First-principles data

Compound & Symmetry & Functional & Result \\
\hline
Ca2LaAu2 & P4/mbm & r2SCAN & R(450 nm) 54 %; R(550 nm) 58 %; R(633 nm) 59 %; R(650 nm) 59 % \\
Sr$_2$Ir$_2$Al$_3$ & C2/m, monoclinic & r2SCAN & CIE 1976 lightness 75; a* (CIELAB colour) -3; CIELAB b* (+ yellow, − blue) 8; C* 8 \\